When SnNbTa [I4mm] is calculated with r²SCAN, the V_zz at the Ta nucleus is -12.1 ×10²¹ V/m², the (V_xx − V_yy)/V_zz at the Ta site is 0.00, the magnitude of e²qQ/h at the Ta site is 928 MHz, the highest NQR transition frequency for Ta is 199 MHz, the V_zz at the Nb nucleus is -4.98 ×10²¹ V/m² and the (V_xx − V_yy)/V_zz at the Nb site is 0.00.